| Formula | Case | Method | Remark | Bader charge of the attacked Si [e] | Bader charge of the leaving O [e] | Bader charge of the molecule's attacking H [e] | Bader charge of the transferred H [e] |
|---|---|---|---|---|---|---|---|
| porous low-k organosilicate glass (SiCOH) with two methyl groups per three Si atoms (simulated as Si$_{27}$C$_{18}$O$_{45}$H$_{54}$) | reaction Si-O + H2 → Si-H + H-O of one molecule with one Si-O bond, in the TS for cleavage of one 1.62 Å bond selected for a low saddle-point energy, between the attacked Si (bonded to 3 O, 1 C) and the leaving O (bonded to 2 Si, bond angle 136°) | r²SCAN+rVV10 | the glass is a bond-switching model | 3.08 | -1.56 | -0.62 | 0.60 |